HSE06 gives Al8CuRu3(010) surface (Immm) (8.3 Å thick) (remark: doubtful) an electron work function of 3.16 eV.